First-principles data

With r2SCAN on HSE06 geometries, we obtain for Co_Ga in zinc-blende gallium arsenide (F-43m) (spin-3/2 center with charge -1 and near-T_d symmetry) a net spin on all the As atoms of 0.43 electrons, a net spin on all the Co atoms of 2.38 electrons and a net spin on all the Ga atoms of 0.19 electrons.